Calculated properties

r2SCAN+rVV10 run on graphite(0001) with adsorbed CO, coverage 0.77 per nm², intact finished: min. nonbonded d(C···C), adsorbate-surface = 3.23 Å, largest C-O bond length change upon adsorption = 0.001 Å